TiAl₃ in I4/mmm, Y incorporated on the Ti sublattice by optB86b-vdW on r2SCAN geometries (remark: not checked against measurements) -> heat of solution of yttrium (references: bulk Y and bulk Ti) 0.94 eV
Zn-substituted Si₃Ge (P-4m2, 6.25% of Ge atoms replaced, dopant density 7.5×10²⁰ cm⁻³), ordered alloy, periodic array of neutral dopants, at the undoped r2SCAN lattice, no spin-orbit coupling by r2SCAN (remark: the same calculation in HSE06 missed its lab check) -> rigid-band c-axis hole optical mass of the dopant-free host at the same carrier concentration 0.374 m0, rigid-band basal-plane (⊥ c) hole optical mass of the dopant-free host at the same carrier concentration 0.373 m0
α-cristobalite SiO2(101) with 4.9 NH2 per nm², etch step (*O)2SiF2 + HCl(g) → (*O)SiClF2 + *OH (HCl breaking the Si-O back bond; once the site has reacted with 1 HF), 1.63 nm² cell by r2SCAN+rVV10 (remark: this method missed its lab check on barriers; a proton is already shared or passed in the adsorbed state; the surface is metastable, as it has a lower form) -> activation barrier relative to the adsorbed reactants 1.62 eV, effective barrier (largest energy rise from an earlier to a later state along the pathway) 1.62 eV
aqueous-phase scission of the silicon–nitrogen bond in Si(NH₂)₃-NHBH₂ (a molecular model for SiBN) by the HF₂⁻ ion, 3 further explicit waters, etchant at 1 mol/L, associative path by LC-ωPBE-D3(BJ)/SMD//B3LYP-D4 (remark: this method missed its lab check; probably overstates the barrier, as another protonated group would leave first; ωB97M-V's Si-N barriers are far below those from measured etch rates) -> Gibbs energy of activation at 25 °C taken as the largest increase from the reactants or any preceding minimum on or off the reaction path 76.9 kJ mol⁻¹, log10 of the pseudo-first-order Eyring rate constant per bond in s⁻¹ at 25 °C and 1 mol/L etchant -0.7
the gas-phase oxidative addition IrCl3 + N2H4 → Ir(NH2)2Cl3 by CCSD(T)//ωB97X-D3(BJ) (remark: the same calculation in ωB97M-V missed its lab check on activation energies; strong spin-orbit coupling is left out; its basis overbinds saddles with such heavy atoms, so the barrier is probably too low) -> TS enthalpy relative to isolated reactants (triplet surface, T = 298 K) -46.8 kJ mol⁻¹
Si-I, C–Bi complex (C_{Si}–Bi_{Si}), net spin 1 μB at charge 0 and 0 μB at charge -1 by DD-r2SCAN (remark: such values missed their lab check) -> E_rel (q = 0, from the q = -1 geometry) 0.14 eV, Huang–Rhys factor in charge state 0, starting from the geometry of charge state -1 5.2, effective mode energy in charge state 0, one-dimensional 0/-1 configuration coordinate 28 meV, E_rel (q = -1, from the q = 0 geometry) 0.12 eV, Huang–Rhys factor in charge state -1, starting from the geometry of charge state 0 4.6, effective mode energy in charge state -1, one-dimensional 0/-1 configuration coordinate 27 meV
splitting of SiHCH₃* into CH₃* + SiH* on the mixed cobalt/silicon-terminated CoSi₂(110) surface by rev-vdW-DF2 -> C-Si bond length in the transition state (breaking bond) 2.41 Å, absolute value of the transition-state imaginary frequency, frozen slab 195 cm⁻¹, total net Bader charge of the adsorbed species in the TS geometry -0.02 e, ZPE correction to the forward barrier -0.02 eV
one adsorbed Y atom on an Rh(111) substrate by PBEsol (remark: the same calculation in r2SCAN+rVV10 missed its lab check on metal adatoms) -> adatom adsorption energy, E_ads = E(slab+atom) − E(slab) − E(atom) -6.859 eV
gas-phase ligand-exchange reaction PtCl₂(CO)₂ + SiF₄ → PtClF(CO)₂ + SiClF₃ by transition-state theory with Eckart tunneling on PBE0-D3(BJ)//ωB97X-D3(BJ) (remark: not checked against measurements) -> common logarithm of the high-pressure limiting rate coefficient in cm³ molecule⁻¹ s⁻¹ at 100 °C -33.9, common logarithm of the high-pressure limiting rate coefficient in cm³ molecule⁻¹ s⁻¹ at 200 °C -29.8, common logarithm of the high-pressure limiting rate coefficient in cm³ molecule⁻¹ s⁻¹ at 300 °C -27.2, common logarithm of the high-pressure limiting rate coefficient in cm³ molecule⁻¹ s⁻¹ at 400 °C -25.3
alpha-Al2O3 in R-3c, La on Al's site next to a vacancy of O, net spin 0 μB at charge +2 and 1 μB at charge +1, in a metastable form at charge +1 by HSE06 (remark: from an extrapolated curve; such barriers missed their lab check, and real ones can be far lower) -> ΔEb for electron capture, q = +2 (classical, from potential energy curves along the configuration coordinate) 1.06 eV
wurtzite AlN in P63mc, interstitial N, net spin 1 μB at charge -2 and 0 μB at charge -3 by HISS (remark: one charge is never the lowest (negative U); this method missed its lab check) -> trap level Et − Ev (−2/−3) 4.63 eV, trap depth Ec − Et (−2/−3) 1.98 eV
near-interfacial Si DB (back bonds to 2 O and 1 Si) in the SiO₂/Si₀.₇₅Ge₀.₂₅(110) structure with Si₀.₇₅Ge₀.₂₅ constrained in-plane to the Si lattice, 1.4 Å into the amorphous SiO2 from interface 1, total charge 0, reaction: Si-Cl + H2O → Si-OH + HCl by RPBE + transition-state theory with a kT/h prefactor (remark: one path at one site in one model; a higher saddle may be missing; not checked against measurements) -> log10 of the forward rate constant (s⁻¹) from the ZPE-corrected barrier at 125 °C 2.2, log10 of the forward rate constant (s⁻¹) from the ZPE-corrected barrier at 400 °C 6.8, log10 kr (s⁻¹, ZPE-corrected, T = 125 °C) -0.2, log10 kr (s⁻¹, ZPE-corrected, T = 400 °C) 5.4
amorphous In-Zn oxide (In:Zn = 1:2), Zn atom (neighbours O at 1.92, 1.95 and 1.99 Å; H at 1.63 Å; nearest metal Zn at 2.80 Å; 1.63 Å from the defect) at an O vacancy holding one H (charge -1; as H on metal; the missing O was bonded to 4 Zn; nearest metals Zn at 1.8 Å, Zn at 1.8 Å, Zn at 2.0 Å, Zn at 2.1 Å and Zn at 2.9 Å) by LAK ΔSCF on r2SCAN geometries (remark: not checked against measurements; a learned potential made the glass; it may ionize in a larger cell; metals trap two of the electrons, and in HSE06 such forms are almost never as stable as charge +1; without the cell's charged background, about 0.2 eV higher per unit of positive charge) -> Zn 2p core-level binding energy shift relative to the Zn average in the defect-free film 0.05 eV
non-crystalline In–Ga–Zn oxide with [In]:[Ga]:[Zn] = 4:1:1, O atom (bonded to 1 In, 1 Ga and 1 Zn; to 2 In, 1 Ga and 1 Zn without the defect; 1.79 Å from the defect) at an O vacancy (charge +2; the missing O was bonded to 3 In and 1 Ga; nearest metals Ga at 2.3 Å, In at 2.6 Å, In at 2.6 Å, In at 2.6 Å and Zn at 2.7 Å) by r2SCAN (remark: not checked against measurements; a learned potential made the glass; without the cell's charged background, about 0.2 eV higher per unit of positive charge; with the core hole its sign may differ) -> initial-state O 1s core-level binding energy shift relative to the O average in the defect-free film 0.27 eV, initial-state O 1s core-level shift (CLS) from the same atom's binding energy in the pristine structure 0.10 eV
amorphous GaZnO_x (Ga/Zn = 1/2), Ga atom (bonded to 4 O at 1.77 to 1.91 Å), defect-free, quenched sample 5 by HSE06 on r2SCAN geometries (remark: such values missed their lab check; a learned potential made the glass) -> ⁷¹Ga NMR quadrupolar coupling parameter C_Q -22.1 MHz
bare GaAs(110) following fluorine adsorption, 13.3 × 10¹⁴ cm⁻² F added, reaction 1/2 F2(g) → F(surface), 1.35 nm² cell by RPBE//r2SCAN+rVV10 (remark: r2SCAN+rVV10 missed its lab check on metals; a rebuilt layer, which a real surface needn't reach) -> average reaction energy from zero to this coverage -3.03 eV, mean differential reaction energy over the coverage step from 11.8 per nm² to this coverage -2.95 eV
non-crystalline In–Ga–Zn oxide with [In]:[Ga]:[Zn] = 10:1:1, In atom (bonded to 5 O at 2.00 to 2.31 Å), defect-free, quenched sample 7 by HSE06 on r2SCAN geometries (remark: such values missed their lab check, which had only other elements; a learned potential made the glass) -> ¹¹⁵In NQCC (C_Q) -371 MHz
HfO₂ (amorphous, 6.7 surface OH per nm²), O atom (in a molecule with no bond to the surface; bonded to C; one of 6 alike) of intact adsorbed Mo(CO)6, coverage 0.84 per nm² by HSE06 ΔSCF on r2SCAN+rVV10 geometries (remark: not checked against measurements; one small patch, and a learned potential made the glass) -> core-level O 1s binding-energy shift relative to O bonded to C in gaseous hexacarbonylmolybdenum -1.00 eV
ZnF2(110), reaction Zn(dmae)2* → Zn vacancy + Zn(dmae)2(g) (dmae = 2-dimethylaminoethoxide) at a top Zn atom (originally bonded to 5 F), 1.65 nm² cell by HSE06-D3(BJ)//r2SCAN+rVV10 (remark: not checked against measurements; a state may be metastable) -> desorption energy of the etching product 4.85 eV
aqueous-phase attack of the OH⁻ ion that cleaves the Si–N bond of SiF₃-N(SiH₃)₂ (a cluster representing silicon nitride), 2 further explicit waters, etchant at 1 mol/L, associative path by ωB97M-V/C-PCM//B3LYP-D4 (remark: this method missed its lab check) -> ΔG of the reactant complex vs. separated reactants (25 °C) 42.3 kJ mol⁻¹, ΔG(separated reactants → intermediate adduct) at 25 °C -100.6 kJ mol⁻¹, Gibbs energy change from the separated reactants to transition state 2 (Si–N bond scission accompanied by 2 hydrogen transfers) at 25 °C -19.7 kJ mol⁻¹, ΔG(separated reactants → product complex) at 25 °C -116.3 kJ mol⁻¹
Al/Rh-terminated RhAl(110) with B in a subsurface interstitial position, 1.3 B atoms/nm², most stable site up to 2.15 Å deep by rev-vdW-DF2 (remark: this method missed its lab check on pure metals) -> energy change on absorbing one boron atom from BH₃ gas, leaving 3/2 H₂ in the gas phase (negative if energy is released) 0.32 eV, energy relative to adsorbed B 0.72 eV
ScAl in Pm-3m, He trapped at a vacancy of Al, He next to 8 Sc and 6 Al, including the vacancy's formation, He taken from He gas, removed Al referred to the pure element by PBEsol on rescaled r2SCAN geometries (remark: not checked against measurements) -> E_sol (no ZPE) 3.02 eV, impurity solution energy after r2SCAN zero-point correction 3.06 eV
gas-phase dissociative ionization e⁻ + MgCp(NEt2) → Mg(NEt2) + Cp⁺ + 2 e⁻ by ωB97M-V//ωB97X-D3(BJ) (remark: not checked against measurements) -> thermochemical threshold at 0 K 12.03 eV
bare Ni(111), ordered monolayer of the phosphonic acid C11H25O4P (R-PO(OH)2 → RPO3H* + ½ H2, R = 11-hydroxyundecyl), 3.21 molecules per nm², 1 per cell by rev-vdW-DF2 (remark: not checked against measurements) -> energy change per molecule on reaction of the gas with the uncoated surface (negative if energy is released) -2.38 eV, energy change per unit area on reaction of the gas with the uncoated surface (negative if energy is released) -7.6 eV/nm², WF of the uncoated surface 5.38 eV